V3CO3 [Pm-3m, #221] by DFT (PBE) => bulk elastic modulus 252 GPa
LaRh2As2 [P4/nmm], no spin by DFT (r2SCAN) => bulk elastic modulus 145 GPa
GdNiP [P63/mmc, #194] by DFT (r2SCAN) => bulk elastic modulus 129 GPa
Fe3CuBe2Si2 [P-4m2, #115] by DFT (r2SCAN) => bulk elastic modulus 171 GPa
MgTi2B2N2 [R-3m] by DFT (PBE) => bulk elastic modulus 216 GPa
HfTaGa6 [Fm-3m, #225], spin-restricted by DFT (PBE) => bulk elastic modulus 103 GPa
SiC2F5 [P-1, #2] by r2SCAN+rVV10 => bulk elastic modulus 27 GPa
antifluorite Na2Se by DFT (PBE) => bulk elastic modulus 24 GPa